Computed values

When PdPt3Se8 (space group R-3) is calculated with DFT-PBEsol (remark: doubtful: differences from other cells or methods may come from unequal k-meshes, smearings or other settings), the single-crystal elastic constant C44 is 36.08 GPa.
When the (100) surface of CdNa2O4Ti (space group I-4) (film thickness 12.7 Å) is calculated with N12-SX, the CBM depth below vacuum is 2.9 eV.
We ran DFT-HSE06 on the point defect Li(Cd) in cadmium selenide (space group Fm-3m) (1 in every 16 substituted) and found that its calculated largest eigenvalue gap in the neighborhood of the Fermi level is 0.337 eV and its calculated energy separation between the highest filled and lowest empty states is 0.000 eV. Experimentally, undoped CdSe (phase not stated) has a band gap of 1.73 eV (bulk macrocrystals).
When the point defect Vac(Sc)× (site 3 of 3) in N4Sc5 (space group R-3m) (supercell size: 36 atoms, chemical potential limit: N-rich) is calculated with DFT-r2SCAN, the energy of formation is 1.6 eV.
We ran DFT-r2SCAN on the (100) surface of Cu2RhSc (space group I4/mmm) (film thickness 3.7 Å) and found that its E_surf is 1.7 J/m².
We ran DFT-r2SCAN on the point defect Vac(Mg)× in InMgNiRh (space group F-43m) (32-atom supercell) and found that its avg. 1NN radial relaxation around the defect (+ outward, − inward) is -0.010 Å and its largest displacement of a host atom is 0.045 Å.
When Cu2MgS2SeSiTe (space group Cm) is calculated with DFT-PBEsol (remark: doubtful), the harmonic mean of the directional hole effective masses is 0.433 m₀.
When MgRh2Si (space group Cmcm) is calculated with MGGAC, the density of states N(E) averaged over approximately E_F ± 0.2 eV is 0.447 states/eV per atom.
When La5SbSi2 (space group Fmmm) is calculated with DFT-HSE06, the density of states N(E) averaged over approximately E_F ± 0.4 eV is 1.013 states/eV per atom.
We ran DFT-PBEsol on GaSiTe4 (space group I-4) and found that its density of states N(E) averaged over approximately E_F ± 0.4 eV is 0.529 states/eV per atom.
When ScAg2InO4 (space group P-3m1) is calculated with DFT-HSE06, the calculated minimum direct energy gap is 3.136 eV.
When a (010)-oriented slab of BCo2Fe (thickness of about 10 Å, with substitution of the outermost Co by Mn) is calculated with DFT-r2SCAN, the density of states N(E) averaged over approximately E_F ± 0.2 eV is 0.668 states/eV per atom, the spin polarization near E_F is -37.16 % and the maximum local spin moment is 3.710 Bohr magnetons.